Relaxed structures from a DFT study of the reaction N-AlMeCl* + H → N-AlCl* + CH4 (ligand's removal by a hydrogen atom; following N-H* + AlMe2Cl → N-AlMeCl* + CH4; the grafted Al is bonded to one N and one NH2 of the surface) on AlN(10-10), with one NH2 on each top Al and one H on each top N

They can include metastable forms, forms that only their symmetry keeps from distorting, and reference structures, such as a clean host or a free molecule. Many lattices were held, and may come from another functional. Learned potentials proposed many of the starting structures, and made any amorphous part.

A slab (49 Al, 1 Cl, 35 H and 60 N atoms, net moment 1 μB), relaxed in r2SCAN+rVV10 with the first 72 atoms held:
145
Lattice="10.556 0 0 -4.6852 8.7729 0 0 0 32.5" pbc="T T F"
H 1.182 0.505 6
H 3.92 1.971 6
H 6.657 3.428 6
H -1.161 4.895 6
H 1.577 6.352 6
H 4.315 7.818 6
H 2.739 0.37 6.476
H 5.476 1.83 6.475
H 8.215 3.294 6.476
H 0.396 4.754 6.476
H 3.135 6.218 6.476
H 5.872 7.679 6.476
N 1.778 0.233 6.77
N 4.515 1.695 6.77
N 7.253 3.156 6.77
N -0.566 4.62 6.77
N 2.173 6.081 6.771
N 4.91 7.544 6.77
H 8.093 1.277 7.665
H 0.274 2.738 7.665
H 3.012 4.201 7.665
H 5.75 5.662 7.665
H -2.068 7.125 7.665
H 0.67 8.586 7.665
Al 1.391 0.721 8.49
Al 4.128 2.183 8.49
Al 6.866 3.645 8.49
Al -0.952 5.107 8.49
Al 1.786 6.569 8.49
Al 4.524 8.031 8.49
N 8.298 0.921 8.608
N 0.48 2.384 8.607
N 3.218 3.846 8.607
N 5.956 5.308 8.607
N -1.863 6.77 8.607
N 0.875 8.232 8.607
N 3.023 0.95 9.423
N 5.761 2.412 9.423
N -2.057 3.875 9.423
N 0.681 5.337 9.423
N 3.418 6.799 9.423
N -4.4 8.261 9.423
Al 6.633 0.752 9.457
Al 9.371 2.214 9.457
Al 1.553 3.676 9.457
Al 4.29 5.138 9.457
Al 7.028 6.6 9.457
Al -0.79 8.062 9.457
Al 0.003 0.001 11.213
N 6.924 0.212 11.232
Al 2.741 1.463 11.213
N -0.894 1.674 11.232
Al 5.479 2.925 11.213
N 1.844 3.136 11.232
Al -2.339 4.387 11.213
N 4.581 4.598 11.232
Al 0.398 5.849 11.213
N -3.237 6.06 11.232
Al 3.136 7.311 11.213
N -0.499 7.522 11.232
Al 5.278 0.001 12.131
N 1.648 0.214 12.116
Al 8.016 1.463 12.131
N 4.386 1.676 12.116
Al 0.198 2.925 12.131
N 7.124 3.138 12.116
Al 2.936 4.387 12.131
N -0.694 4.6 12.116
Al 5.673 5.849 12.131
N 2.043 6.062 12.116
Al -2.145 7.311 12.131
N 4.781 7.524 12.116
Al 1.372 0.731 13.907
N 8.293 0.945 13.916
Al 4.11 2.194 13.905
N 0.475 2.404 13.919
Al 6.847 3.655 13.909
N 3.214 3.867 13.918
Al -0.974 5.12 13.906
N 5.955 5.329 13.918
Al 1.764 6.578 13.906
N -1.867 6.793 13.917
Al 4.501 8.043 13.904
N 0.871 8.253 13.92
Al 6.651 0.729 14.819
N 3.024 0.944 14.806
Al 9.382 2.194 14.819
N 5.753 2.403 14.812
Al 1.564 3.657 14.812
N -2.063 3.87 14.808
Al 4.308 5.121 14.81
N 0.668 5.328 14.802
Al -3.51 6.58 14.82
N 3.413 6.793 14.797
Al -0.775 8.038 14.819
N -4.408 8.252 14.797
Al 10.534 0.025 16.567
N 6.929 0.215 16.607
Al 2.733 1.478 16.583
N 9.647 1.674 16.605
Al 5.47 2.939 16.59
N 1.852 3.135 16.603
Al -2.343 4.415 16.586
N 4.59 4.596 16.6
Al 0.404 5.873 16.59
N -3.223 6.067 16.609
Al 3.098 7.313 16.581
N -0.505 7.518 16.608
N 1.64 0.205 17.4
N 7.135 3.133 17.431
Al 2.924 4.419 17.448
N -0.674 4.574 17.434
N 2.031 6.065 17.446
N 4.784 7.499 17.402
Al 8.012 1.453 17.55
N 4.408 1.631 17.464
Al 0.212 2.884 17.533
Al 5.697 5.832 17.527
Al -2.143 7.324 17.545
Al 0.625 8.71 17.525
H 1.477 0.605 18.339
H 4.229 1.944 18.423
H 6.909 3.467 18.379
H -0.791 4.844 18.418
H 4.619 7.752 18.383
N 0.514 2.27 19.227
N 8.084 1.095 19.33
N 3.088 4.386 19.309
N 5.977 5.339 19.27
N -1.923 7.135 19.331
N 0.996 8.075 19.263
Al 2.072 6.318 19.364
H -0.223 1.644 19.546
H 6.915 5.583 19.584
H 4.047 4.365 19.653
H 6.215 0.021 19.756
H 8.26 0.205 19.788
H 0.11 7.936 19.756
H 2.559 3.716 19.858
H -1.384 6.463 19.862
H 8.204 1.834 20.013
H 0.634 2.947 19.974
H 5.356 5.739 19.97
H -2.572 7.59 19.962
Cl 0.511 5.342 20.639
